We ran transition-state theory on HSE06-D3(BJ)//r2SCAN+rVV10 on the reaction O-H* + MoCl5 → O-MoCl4* + HCl at a full inhibitor layer of phenylphosphonic acid (bound by PhPO3H2 + OH* → PC6H6O3* + H2O; 3.4 per nm²) on non-crystalline SiO2 with 4.1 surface OH groups per square nanometer (1.45 nm² supercell, gas pressure 10 Pa) (remark: not checked against measurements; from a constrained structure, not a true saddle; one patch of a glass that a learned potential made; the slab has a lower form; with estimated vibrations) and found that its lg(k/s⁻¹) for the reaction starting from the adsorbed state, 400 °C is -21.0.